DFT results

tetragonal BeSe (space group P4$_{2}$/mnm), evaluated at temperature T = 300 K / DFT (r2SCAN) / lattice heat conductivity 39 W/(m K) / isotopically pure lattice thermal conductivity 51 W/(m K) / lattice thermal conductivity κ$_{L}$ for 100 nm grains 18 W/(m K) / thermal diffusivity due to phonons 21 mm²/s / constant-volume heat capacity 1.85 MJ/(m³ K) / heat-capacity-weighted anharmonic phonon linewidth as a percentage of frequency 0.46